Simulation summary

HSE06 run on 2H-tungsten diselenide (#194), vacant W site adjacent to a P-on-Se substitution (remark: P_Se–v_W can rearrange into a lower defect; another spin is within 0.1 eV) finished: net spin moment (charge -1) = 2 μB, net spin moment (charge -2) = 1 μB
HSE06 run on HfO2 (hafnia) (#29), vacant Hf site adjacent to a F-on-O substitution (remark: F_O–v_Hf(-5) may not be converged; F_O–v_Hf can rearrange into a lower defect) finished: net spin moment (charge -5) = 0 μB
HSE06 run on rutile SnO2 (P42/mnm), Ta on Sn's site next to Zn on Sn's site finished: net spin moment (charge +1) = 2 μB, net spin moment (charge 0) = 1 μB, net spin moment (charge -1) = 0 μB
HSE06 run on zinc blende cadmium telluride (#216), Ag-on-Cd substitution finished: net spin moment (charge 0) = 1 μB, net spin moment (charge -1) = 0 μB